Calculated properties

Pd(111) deposited on Se(10-10) | r2SCAN+rVV10 (remark: this method failed a lab check: work of separation) | work of separation: 1.93 J/m²
Bi(0001) on Sc2Si2O7(110) (thortveitite structure) | r2SCAN+rVV10 | film–substrate separation: 2.92 angstrom